Calculated properties

Task: estimate the r²SCAN + Boltzmann transport with a constant relaxation time result for Zn₄Pd₄La₃ in Immm, #71 (r2SCAN-relaxed structure, a < b < c) (remark: this method missed its lab check on Hall coefficients for a constant mean free path).
Answer: ordinary low-field Hall coefficient R_H for B ∥ a at 295 K (negative for electrons) -3.12 ×10⁻¹⁰ m³/C, ordinary Hall effect (OHE) coefficient in a weak b-axis magnetic field at 295 K (negative for electrons) -0.041 ×10⁻¹⁰ m³/C, ordinary weak-field Hall coefficient at 295 K with the field along the c axis (negative for electron-like carriers) -1.08 ×10⁻¹⁰ m³/C and ordinary R_H at 295 K (low-field limit, directional average, negative if electron-like) -1.41 ×10⁻¹⁰ m³/C

Task: estimate the PBEsol + Boltzmann transport with a constant mean free path result for InBa in Cmcm, #63 (relaxed using the r2SCAN functional, c the shortest axis and b the longest) (remark: the same calculation in r2SCAN missed its lab check; the mean Hall coefficient's sign depends on the scattering that is assumed).
Answer: ordinary low-field Hall coefficient R_H for B ∥ a at 295 K (negative for electrons) -0.005 ×10⁻¹⁰ m³/C, ordinary Hall effect (OHE) coefficient in a weak b-axis magnetic field at 295 K (negative for electrons) 4.20 ×10⁻¹⁰ m³/C, ordinary weak-field Hall coefficient at 295 K with the field along the c axis (negative for electron-like carriers) -10.4 ×10⁻¹⁰ m³/C and ordinary R_H at 295 K (low-field limit, directional average, negative if electron-like) -2.05 ×10⁻¹⁰ m³/C

Q: What does PBEsol + Boltzmann transport with a constant relaxation time give for IrGe₄ in P3₁21, #152 (r2SCAN-relaxed structure) (remark: the same calculation in r2SCAN missed its lab check on Hall coefficients for a constant mean free path; so anisotropic that a polycrystal's value can lie far from the mean)?
A: The ordinary low-field Hall coefficient R_H for B ∥ a at 295 K (negative for electrons) is 12.1 ×10⁻¹⁰ m³/C, the ordinary weak-field Hall coefficient at 295 K with the field along the c axis (negative for electron-like carriers) is 35.1 ×10⁻¹⁰ m³/C and the ordinary R_H at 295 K (low-field limit, directional average, negative if electron-like) is 19.8 ×10⁻¹⁰ m³/C.

Task: estimate the LAK + Boltzmann transport with a constant relaxation time result for φ-In₂Ag (r2SCAN-relaxed structure) (remark: the same calculation in r2SCAN missed its lab check on Hall coefficients for a constant mean free path; the mean Hall coefficient's sign depends on the scattering that is assumed).
Answer: ordinary low-field Hall coefficient R_H for B ∥ a at 295 K (negative for electrons) -0.424 ×10⁻¹⁰ m³/C, ordinary weak-field Hall coefficient at 295 K with the field along the c axis (negative for electron-like carriers) -1.21 ×10⁻¹⁰ m³/C and ordinary R_H at 295 K (low-field limit, directional average, negative if electron-like) -0.685 ×10⁻¹⁰ m³/C

Task: estimate the r²SCAN + SOC + Boltzmann transport with a constant mean free path result for γ-Nb₄N₃ in I4/mmm, #139 (r2SCAN-relaxed structure) (remark: the same calculation in r2SCAN missed its lab check; a component's sign depends on the scattering that is assumed).
Answer: ordinary low-field Hall coefficient R_H for B ∥ a at 295 K (negative for electrons) 0.510 ×10⁻¹⁰ m³/C, ordinary weak-field Hall coefficient at 295 K with the field along the c axis (negative for electron-like carriers) -0.084 ×10⁻¹⁰ m³/C and ordinary R_H at 295 K (low-field limit, directional average, negative if electron-like) 0.312 ×10⁻¹⁰ m³/C

Task: estimate the LAK + Boltzmann transport with a constant mean free path result for Cd₂AuAg in Fm3̄m, #225 (r2SCAN-relaxed structure) (remark: the same calculation in r2SCAN missed its lab check; the lattice has imaginary phonons at 295 K in one or more functionals).
Answer: ordinary Hall coefficient for ω_cτ ≪ 1 at 295 K (R_H < 0 for electrons) 0.556 ×10⁻¹⁰ m³/C

Task: estimate the HSE06 + Boltzmann transport with a constant mean free path result for RhSn4 in I41/acd (r2SCAN structure) (remark: the same calculation in r2SCAN missed its lab check; a component's sign depends on the scattering that is assumed).
Answer: ordinary low-field Hall coefficient R_H for B ∥ a at 295 K (negative for electrons) 2.25 ×10⁻¹⁰ m³/C, ordinary weak-field Hall coefficient at 295 K with the field along the c axis (negative for electron-like carriers) -2.46 ×10⁻¹⁰ m³/C and ordinary R_H at 295 K (low-field limit, directional average, negative if electron-like) 0.682 ×10⁻¹⁰ m³/C

Q: What does r²SCAN + Boltzmann transport with a constant mean free path give for CdSr in Pm3̄m, #221 (r2SCAN-relaxed structure) (remark: this method missed its lab check; the bands' parts of the mean Hall coefficient nearly cancel, so unequal scattering could change even its sign)?
A: The ordinary Hall coefficient for ω_cτ ≪ 1 at 295 K (R_H < 0 for electrons) is 0.730 ×10⁻¹⁰ m³/C.

Task: estimate the LAK + Boltzmann transport with a constant mean free path result for B2 RhSc (r2SCAN-relaxed structure) (remark: the same calculation in r2SCAN missed its lab check).
Answer: ordinary Hall coefficient for ω_cτ ≪ 1 at 295 K (R_H < 0 for electrons) 1.86 ×10⁻¹⁰ m³/C

Q: What does r²SCAN + Boltzmann transport with a constant mean free path give for Nb₄B₃C₂ in Cmcm, #63 (relaxed using the r2SCAN functional, c the shortest axis and b the longest) (remark: this method missed its lab check; so anisotropic that a polycrystal's value can lie far from the mean)?
A: The ordinary low-field Hall coefficient R_H for B ∥ a at 295 K (negative for electrons) is -5.41 ×10⁻¹⁰ m³/C, the ordinary Hall effect (OHE) coefficient in a weak b-axis magnetic field at 295 K (negative for electrons) is -5.63 ×10⁻¹⁰ m³/C, the ordinary weak-field Hall coefficient at 295 K with the field along the c axis (negative for electron-like carriers) is -4.85 ×10⁻¹⁰ m³/C and the ordinary R_H at 295 K (low-field limit, directional average, negative if electron-like) is -5.30 ×10⁻¹⁰ m³/C.

Q: What does HSE06 + Boltzmann transport with a constant relaxation time give for Heusler InCu₂Lu (r2SCAN-relaxed structure) (remark: the same calculation in r2SCAN missed its lab check on Hall coefficients for a constant mean free path; the mean Hall coefficient's sign depends on the scattering that is assumed)?
A: The ordinary Hall coefficient for ω_cτ ≪ 1 at 295 K (R_H < 0 for electrons) is -0.609 ×10⁻¹⁰ m³/C.

Task: estimate the LAK + Boltzmann transport with a constant mean free path result for Pb₃Pd₅ in C2/c, #15 (r2SCAN-relaxed structure, c < b < a) (remark: the same calculation in r2SCAN missed its lab check).
Answer: ordinary R_H at 295 K (low-field limit, directional average, negative if electron-like) -0.143 ×10⁻¹⁰ m³/C

Task: estimate the r²SCAN + SOC + Boltzmann transport with a constant relaxation time result for ReZrSi in P6̄2m, #189 (r2SCAN-relaxed structure) (remark: the same calculation in r2SCAN missed its lab check on Hall coefficients for a constant mean free path; so anisotropic that a polycrystal's value can lie far from the mean).
Answer: ordinary low-field Hall coefficient R_H for B ∥ a at 295 K (negative for electrons) 9.08 ×10⁻¹⁰ m³/C, ordinary weak-field Hall coefficient at 295 K with the field along the c axis (negative for electron-like carriers) 17.6 ×10⁻¹⁰ m³/C and ordinary R_H at 295 K (low-field limit, directional average, negative if electron-like) 11.9 ×10⁻¹⁰ m³/C

Q: What does HSE06 + Boltzmann transport with a constant relaxation time give for In₂Au₄Rb in I4/mcm, #140 (r2SCAN-relaxed structure) (remark: the same calculation in r2SCAN missed its lab check on Hall coefficients for a constant mean free path; the mean Hall coefficient's sign depends on the scattering that is assumed; so anisotropic that a polycrystal's value can lie far from the mean)?
A: The ordinary low-field Hall coefficient R_H for B ∥ a at 295 K (negative for electrons) is -1.60 ×10⁻¹⁰ m³/C, the ordinary weak-field Hall coefficient at 295 K with the field along the c axis (negative for electron-like carriers) is 9.84 ×10⁻¹⁰ m³/C and the ordinary R_H at 295 K (low-field limit, directional average, negative if electron-like) is 2.21 ×10⁻¹⁰ m³/C.

Task: estimate the LAK + Boltzmann transport with a constant relaxation time result for Ca2Hg in Pnma (r2SCAN structure, axes b < a < c) (remark: the same calculation in r2SCAN missed its lab check on Hall coefficients for a constant mean free path; so anisotropic that a polycrystal's value can lie far from the mean).
Answer: ordinary low-field Hall coefficient R_H for B ∥ a at 295 K (negative for electrons) -7.33 ×10⁻¹⁰ m³/C, ordinary Hall effect (OHE) coefficient in a weak b-axis magnetic field at 295 K (negative for electrons) -10.2 ×10⁻¹⁰ m³/C, ordinary weak-field Hall coefficient at 295 K with the field along the c axis (negative for electron-like carriers) -6.17 ×10⁻¹⁰ m³/C and ordinary R_H at 295 K (low-field limit, directional average, negative if electron-like) -7.91 ×10⁻¹⁰ m³/C

Task: estimate the r²SCAN + SOC + Boltzmann transport with a constant relaxation time result for gamma-molybdenum monocarbide in P6̄m2, #187 (r2SCAN-relaxed structure) (remark: the same calculation in r2SCAN missed its lab check on Hall coefficients for a constant mean free path).
Answer: ordinary low-field Hall coefficient R_H for B ∥ a at 295 K (negative for electrons) 5.79 ×10⁻¹⁰ m³/C, ordinary weak-field Hall coefficient at 295 K with the field along the c axis (negative for electron-like carriers) 8.16 ×10⁻¹⁰ m³/C and ordinary R_H at 295 K (low-field limit, directional average, negative if electron-like) 6.58 ×10⁻¹⁰ m³/C

Task: estimate the HSE06 + Boltzmann transport with a constant mean free path result for half-Heusler PtMgSb (r2SCAN-relaxed structure) (remark: the same calculation in r2SCAN missed its lab check).
Answer: ordinary Hall coefficient for ω_cτ ≪ 1 at 295 K (R_H < 0 for electrons) 2.43 ×10⁻¹⁰ m³/C

Q: What does r²SCAN + SOC + Boltzmann transport with a constant mean free path give for NiAs-type niobium monosulfide (r2SCAN-relaxed structure) (remark: the same calculation in r2SCAN missed its lab check; the lattice has imaginary phonons at 295 K in one or more functionals)?
A: The ordinary low-field Hall coefficient R_H for B ∥ a at 295 K (negative for electrons) is -1.96 ×10⁻¹⁰ m³/C, the ordinary weak-field Hall coefficient at 295 K with the field along the c axis (negative for electron-like carriers) is -0.372 ×10⁻¹⁰ m³/C and the ordinary R_H at 295 K (low-field limit, directional average, negative if electron-like) is -1.43 ×10⁻¹⁰ m³/C.

Task: estimate the LAK + Boltzmann transport with a constant relaxation time result for luberoite (Pt₅Se₄) (structure optimized with r2SCAN, axes chosen so that c > a > b) (remark: the same calculation in r2SCAN missed its lab check on Hall coefficients for a constant mean free path).
Answer: ordinary R_H at 295 K (low-field limit, directional average, negative if electron-like) 0.776 ×10⁻¹⁰ m³/C

Q: What does LAK + Boltzmann transport with a constant relaxation time give for ReTaSi in P6̄2m, #189 (r2SCAN-relaxed structure) (remark: the same calculation in r2SCAN missed its lab check on Hall coefficients for a constant mean free path; the mean Hall coefficient's sign depends on the scattering that is assumed; may not be converged)?
A: The ordinary low-field Hall coefficient R_H for B ∥ a at 295 K (negative for electrons) is -3.12 ×10⁻¹⁰ m³/C, the ordinary weak-field Hall coefficient at 295 K with the field along the c axis (negative for electron-like carriers) is -3.14 ×10⁻¹⁰ m³/C and the ordinary R_H at 295 K (low-field limit, directional average, negative if electron-like) is -3.13 ×10⁻¹⁰ m³/C.

Task: estimate the HSE06 + Boltzmann transport with a constant relaxation time result for Al₂CoY in Cmcm, #63 (r2SCAN-optimized geometry with lattice parameters a < c < b) (remark: the same calculation in r2SCAN missed its lab check on Hall coefficients for a constant mean free path).
Answer: ordinary low-field Hall coefficient R_H for B ∥ a at 295 K (negative for electrons) -2.36 ×10⁻¹⁰ m³/C, ordinary Hall effect (OHE) coefficient in a weak b-axis magnetic field at 295 K (negative for electrons) 3.28 ×10⁻¹⁰ m³/C, ordinary weak-field Hall coefficient at 295 K with the field along the c axis (negative for electron-like carriers) -0.595 ×10⁻¹⁰ m³/C and ordinary R_H at 295 K (low-field limit, directional average, negative if electron-like) 0.110 ×10⁻¹⁰ m³/C

Q: What does r²SCAN + Boltzmann transport with a constant mean free path give for SnNi₃ in P6₃/mmc, #194 (r2SCAN-relaxed structure) (remark: this method missed its lab check; the mean Hall coefficient's sign depends on the scattering that is assumed; so anisotropic that a polycrystal's value can lie far from the mean)?
A: The ordinary low-field Hall coefficient R_H for B ∥ a at 295 K (negative for electrons) is -2.80 ×10⁻¹⁰ m³/C, the ordinary weak-field Hall coefficient at 295 K with the field along the c axis (negative for electron-like carriers) is 0.614 ×10⁻¹⁰ m³/C and the ordinary R_H at 295 K (low-field limit, directional average, negative if electron-like) is -1.66 ×10⁻¹⁰ m³/C.

Q: What does HSE06 + Boltzmann transport with a constant mean free path give for rock-salt SnAs in Fm-3m (r2SCAN structure) (remark: the same calculation in r2SCAN missed its lab check)?
A: The ordinary Hall coefficient for ω_cτ ≪ 1 at 295 K (R_H < 0 for electrons) is -2.58 ×10⁻¹⁰ m³/C.

Task: estimate the r²SCAN + SOC + Boltzmann transport with a constant relaxation time result for Mg3Pd in P63/mmc (r2SCAN structure) (remark: the same calculation in r2SCAN missed its lab check on Hall coefficients for a constant mean free path; a component's sign depends on the scattering that is assumed).
Answer: ordinary low-field Hall coefficient R_H for B ∥ a at 295 K (negative for electrons) 0.102 ×10⁻¹⁰ m³/C, ordinary weak-field Hall coefficient at 295 K with the field along the c axis (negative for electron-like carriers) 1.20 ×10⁻¹⁰ m³/C and ordinary R_H at 295 K (low-field limit, directional average, negative if electron-like) 0.467 ×10⁻¹⁰ m³/C

Task: estimate the PBEsol + Boltzmann transport with a constant mean free path result for lutetium tritelluride in Cmcm, #63 (r2SCAN-optimized geometry with lattice parameters a < c < b) (remark: the same calculation in r2SCAN missed its lab check; without dispersion, so weakly bound layers or chains may lie too far apart; so anisotropic that a polycrystal's value can lie far from the mean; numerically unsure, as it hardly conducts in one direction).
Answer: ordinary low-field Hall coefficient R_H for B ∥ a at 295 K (negative for electrons) 1.63 ×10⁻¹⁰ m³/C, ordinary Hall effect (OHE) coefficient in a weak b-axis magnetic field at 295 K (negative for electrons) 0.382 ×10⁻¹⁰ m³/C, ordinary weak-field Hall coefficient at 295 K with the field along the c axis (negative for electron-like carriers) -10.4 ×10⁻¹⁰ m³/C and ordinary R_H at 295 K (low-field limit, directional average, negative if electron-like) -2.78 ×10⁻¹⁰ m³/C

Task: estimate the LAK + Boltzmann transport with a constant mean free path result for B2 InY (r2SCAN-relaxed structure) (remark: the same calculation in r2SCAN missed its lab check).
Answer: ordinary Hall coefficient for ω_cτ ≪ 1 at 295 K (R_H < 0 for electrons) -6.47 ×10⁻¹⁰ m³/C

Task: estimate the r²SCAN + SOC + Boltzmann transport with a constant relaxation time result for BeRh in Pm3̄m, #221 (r2SCAN-relaxed structure) (remark: the same calculation in r2SCAN missed its lab check on Hall coefficients for a constant mean free path).
Answer: ordinary Hall coefficient for ω_cτ ≪ 1 at 295 K (R_H < 0 for electrons) 1.13 ×10⁻¹⁰ m³/C

Q: What does r²SCAN + SOC + Boltzmann transport with a constant mean free path give for Nb5Ge3 in P63/mcm (r2SCAN structure) (remark: the same calculation in r2SCAN missed its lab check; the mean Hall coefficient's sign depends on the scattering that is assumed)?
A: The ordinary low-field Hall coefficient R_H for B ∥ a at 295 K (negative for electrons) is 9.56 ×10⁻¹⁰ m³/C, the ordinary weak-field Hall coefficient at 295 K with the field along the c axis (negative for electron-like carriers) is -8.82 ×10⁻¹⁰ m³/C and the ordinary R_H at 295 K (low-field limit, directional average, negative if electron-like) is 3.43 ×10⁻¹⁰ m³/C.

Task: estimate the PBEsol + Boltzmann transport with a constant relaxation time result for NiLaAsO in P4/nmm, #129 (r2SCAN-relaxed structure) (remark: the same calculation in r2SCAN missed its lab check on Hall coefficients for a constant mean free path; the mean Hall coefficient's sign depends on the scattering that is assumed; so anisotropic that a polycrystal's value can lie far from the mean; numerically unsure, as it hardly conducts in one direction).
Answer: ordinary low-field Hall coefficient R_H for B ∥ a at 295 K (negative for electrons) -3.07 ×10⁻¹⁰ m³/C, ordinary weak-field Hall coefficient at 295 K with the field along the c axis (negative for electron-like carriers) -1.10 ×10⁻¹⁰ m³/C and ordinary R_H at 295 K (low-field limit, directional average, negative if electron-like) -2.41 ×10⁻¹⁰ m³/C

Task: estimate the HSE06 + Boltzmann transport with a constant mean free path result for A15 V3Ir in Pm-3n (r2SCAN structure) (remark: the same calculation in r2SCAN missed its lab check; the mean Hall coefficient's sign depends on the scattering that is assumed).
Answer: ordinary Hall coefficient for ω_cτ ≪ 1 at 295 K (R_H < 0 for electrons) -1.16 ×10⁻¹⁰ m³/C

Task: estimate the r²SCAN + Boltzmann transport with a constant relaxation time result for SrPdIn in Pnma (r2SCAN structure, axes b < a < c) (remark: this method missed its lab check on Hall coefficients for a constant mean free path; so anisotropic that a polycrystal's value can lie far from the mean).
Answer: ordinary low-field Hall coefficient R_H for B ∥ a at 295 K (negative for electrons) 2.90 ×10⁻¹⁰ m³/C, ordinary Hall effect (OHE) coefficient in a weak b-axis magnetic field at 295 K (negative for electrons) -0.973 ×10⁻¹⁰ m³/C, ordinary weak-field Hall coefficient at 295 K with the field along the c axis (negative for electron-like carriers) 2.20 ×10⁻¹⁰ m³/C and ordinary R_H at 295 K (low-field limit, directional average, negative if electron-like) 1.38 ×10⁻¹⁰ m³/C

Task: estimate the PBEsol + Boltzmann transport with a constant mean free path result for Ti3AuH3 in Pm-3n (r2SCAN structure) (remark: the same calculation in r2SCAN missed its lab check).
Answer: ordinary Hall coefficient for ω_cτ ≪ 1 at 295 K (R_H < 0 for electrons) 3.03 ×10⁻¹⁰ m³/C